Computed values

## cubic Y2O3 [Ia-3], Hf on Y's site, on the Y site with 6 O neighbours at a mean 2.28 Å, net spin 0 μB at charge +1 and 1 μB at charge 0, in a metastable form at charge +1
DFT-HSE06 results
generalised configuration coordinate offset ΔQ between the +1 and 0 charge states: 2.82 amu^½ Å
maximum ionic displacement between the +1 and 0 charge states: 0.14 Å

## H interstitial near the interface of fully strained In0.5Ga0.5As on InP(001), 3.4 Å into the InP from interface 1, bonded to 1 P at charge +1, bonded to 1 In at charge -1
DFT-HSE06 results
remark: one site in one model; one charge is only metastable; its depth differs with its charge; this method missed its lab check; includes rebonding
mass-weighted structural difference between the equilibrium geometries in charge states +1 and -1: 11.5 amu^½ Å

## alpha-quartz SiO2 [P3221], F on O's site next to Sn on Si's site, net spin 0 μB at charge +1 and 1 μB at charge 0, in a metastable form at charge +1
DFT-HSE06 results
remark: it has rearranged away from the named sites
generalised configuration coordinate offset ΔQ between the +1 and 0 charge states: 7.82 amu^½ Å
maximum ionic displacement between the +1 and 0 charge states: 0.58 Å

## wurtzite AlN, point defect K(Al), net spin 0 μB at charge +2 and 1 μB at charge +1
HISS results
remark: the spin is unsure; may be a broken-symmetry spin state
generalised configuration coordinate offset ΔQ between the +2 and +1 charge states: 1.24 amu^½ Å
maximum ionic displacement between the +2 and +1 charge states: 0.10 Å

## HfO2 [Pca21, #29], point defect C(O), on the O site with 4 Hf neighbours at a mean 2.18 Å, net spin 0 μB at charge +6 and 1 μB at charge +5, in a metastable form at charge +6
DFT-HSE06 results
remark: it has rearranged away from the named sites; one charge is never the lowest (negative U); an unsure charge correction; a lower structure may be missing
generalised configuration coordinate offset ΔQ between the +6 and +5 charge states: 3.13 amu^½ Å
maximum ionic displacement between the +6 and +5 charge states: 0.28 Å

## zinc blende SiGe, point defect Au(Si), an ordered alloy, net spin 1 μB at charge 0 and 0 μB at charge -1
DD-r2SCAN results
remark: the spin is unsure
generalised configuration coordinate offset ΔQ between the 0 and -1 charge states: 2.05 amu^½ Å
maximum ionic displacement between the 0 and -1 charge states: 0.09 Å

## O vacancy near the interface of HfO2/SiO2 on Si(001), 2.8 Å into the amorphous HfO2 from interface 3, the second interface of SiO2 with HfO2, at a site bonded to 4 Hf
DFT-HSE06 results
remark: one site in one model; the defect moves or rebonds away from this site; a lower structure may be missing; this method missed its lab check; includes rebonding
mass-weighted structural difference between the equilibrium geometries in charge states +2 and 0: 15.9 amu^½ Å

## bixbyite In2O3, V(In)-V(O) pair, on the In site with 6 O neighbours at a mean 2.19 Å, net spin 1 μB at charge 0 and 0 μB at charge -1
DD-r2SCAN results
remark: one charge is never the lowest (negative U)
generalised configuration coordinate offset ΔQ between the 0 and -1 charge states: 3.27 amu^½ Å
maximum ionic displacement between the 0 and -1 charge states: 0.17 Å

## missing arsenic atom near the interface of Al0.25Ga0.75As coherently grown on GaAs(001), 9.2 Å into the GaAs from interface 1, at a site bonded to 4 Ga
DFT-HSE06 results
remark: one site in one model; the defect moves or rebonds away from this site; not converged with the cell's size; this method missed its lab check; includes rebonding
mass-weighted structural difference between the equilibrium geometries in charge states -1 and -3: 21.5 amu^½ Å

## c-Si, N(i)-O(i) pair, net spin 0 μB at charge +1 and 1 μB at charge 0
HISS results
remark: one charge is never the lowest (negative U)
generalised configuration coordinate offset ΔQ between the +1 and 0 charge states: 4.59 amu^½ Å
maximum ionic displacement between the +1 and 0 charge states: 0.77 Å

## alpha-Al2O3 [R-3c], interstitial N, net spin 0 μB at charge +3 and 1 μB at charge +2
DD-r2SCAN results
remark: the same atoms are lower as another defect
generalised configuration coordinate offset ΔQ between the +3 and +2 charge states: 4.03 amu^½ Å
maximum ionic displacement between the +3 and +2 charge states: 0.59 Å

## baddeleyite (ZrO2), point defect C(O), on the O site with 3 Zr neighbours at a mean 2.09 Å, net spin 0 μB at charge +6 and 1 μB at charge +5
HISS results
remark: it has rearranged away from the named sites; one charge is never the lowest (negative U); an unsure charge correction
generalised configuration coordinate offset ΔQ between the +6 and +5 charge states: 2.49 amu^½ Å
maximum ionic displacement between the +6 and +5 charge states: 0.26 Å

## interstitial O near the interface of amorphous Al2O3 on amorphous InGa3Zn2O8, 3.6 Å into the amorphous Al2O3 from interface 1, bonded to 1 Al + 1 O at charge +1, bonded to 4 Al at charge -2
DFT-HSE06 results
remark: one site in one model; this method missed its lab check; includes rebonding
mass-weighted structural difference between the equilibrium geometries in charge states 0 and -2: 14.3 amu^½ Å

## A-type La2O3, point defect Ti(La), net spin 0 μB at charge +1 and 1 μB at charge 0
DFT-r2SCAN results
generalised configuration coordinate offset ΔQ between the +1 and 0 charge states: 2.50 amu^½ Å
maximum ionic displacement between the +1 and 0 charge states: 0.14 Å

## wurtzite GaN, Ge(Ga)-V(Ga) pair, net spin 3 μB at charge +1 and 2 μB at charge 0
DD-r2SCAN results
remark: the spin is unsure
generalised configuration coordinate offset ΔQ between the +1 and 0 charge states: 1.82 amu^½ Å
maximum ionic displacement between the +1 and 0 charge states: 0.16 Å

## 4H-SiC [P63mc], F on C's site next to interstitial F, on the quasi-cubic site of C, net spin 1 μB at charge +1 and 0 μB at charge 0
DD-r2SCAN results
generalised configuration coordinate offset ΔQ between the +1 and 0 charge states: 0.47 amu^½ Å
maximum ionic displacement between the +1 and 0 charge states: 0.04 Å

## O vacancy near the Al2O3/In-terminated InAs(001) interface, 4.5 Å into the amorphous Al2O3 from interface 2, the lower cation-terminated (001) face of InAs against Al2O3, at a site bonded to 3 Al
DFT-HSE06 results
remark: one site in one model; one charge is only metastable; this method missed its lab check; includes rebonding
mass-weighted structural difference between the equilibrium geometries in charge states +1 and 0: 4.4 amu^½ Å

## In vacancy near the interface of HfO2 on In-terminated InAs(001), 6.7 Å into the InAs from interface 2, the lower cation-terminated (001) face of InAs against HfO2, at a site bonded to 4 As
DFT-HSE06 results
remark: one site in one model; one charge is only metastable; the defect moves or rebonds away from this site; a broken-symmetry spin state; this method missed its lab check; includes rebonding
mass-weighted structural difference between the equilibrium geometries in charge states 0 and -1: 22.6 amu^½ Å

## interstitial O near the interface of Al2O3 on GaN(0001), 3.2 Å into the GaN from interface 1, the Ga face, (0001), of GaN against Al2O3, bonded to 4 Ga at charge +2, bonded to 2 Ga + 1 N at charge 0
DFT-HSE06 results
remark: one site in one model; a metastable level; includes a wider rearrangement of the stack; the defect moves or rebonds away from this site; this method missed its lab check; includes rebonding
mass-weighted structural difference between the equilibrium geometries in charge states +1 and 0: 12.1 amu^½ Å

## zinc-blende GaAs [F-43m], Be on Ga's site next to a vacancy of As, net spin 1 μB at charge +1 and 0 μB at charge 0, in a metastable form at charge +1 and 0
DFT-r2SCAN results
remark: one charge is never the lowest (negative U); one charge would lose its carrier to a band
generalised configuration coordinate offset ΔQ between the +1 and 0 charge states: 8.98 amu^½ Å
maximum ionic displacement between the +1 and 0 charge states: 0.79 Å

## interstitial O close to the a-Al2O3/(-201)-oriented β-Ga2O3 interface, 4.2 Å into the β-Ga2O3 from interface 1, bonded to 2 O at charge +2, bonded to 3 Ga at charge -2
DFT-HSE06 results
remark: one site in one model; not converged with the cell's size; this method missed its lab check; includes rebonding
mass-weighted structural difference between the equilibrium geometries in charge states 0 and -2: 9.0 amu^½ Å

## sphalerite (ZnS), point defect Sc(Zn), net spin 0 μB at charge +1 and 1 μB at charge 0
DD-r2SCAN results
generalised configuration coordinate offset ΔQ between the +1 and 0 charge states: 1.64 amu^½ Å
maximum ionic displacement between the +1 and 0 charge states: 0.08 Å

## germanium vacancy (V_Ge) in the vicinity of the Ge(001)-SiO2 interface, 0.8 Å into the Ge from interface 1, at a site bonded to 2 Ge + 2 O
DFT-HSE06 results
remark: one site in one model; the defect moves or rebonds away from this site; includes a wider rearrangement of the stack; the carrier is trapped on other atoms nearby; not converged with the cell's size; this method missed its lab check; includes rebonding
mass-weighted structural difference between the equilibrium geometries in charge states -1 and -3: 26.9 amu^½ Å

## β-Ga2O3 [C2/m], C on O's site next to interstitial H, on the O site with 3 Ga neighbours at a mean 1.91 Å, net spin 0 μB at charge +1 and 1 μB at charge 0, in a metastable form at charge +1
DFT-r2SCAN results
remark: one charge is never the lowest (negative U)
generalised configuration coordinate offset ΔQ between the +1 and 0 charge states: 6.25 amu^½ Å
maximum ionic displacement between the +1 and 0 charge states: 0.80 Å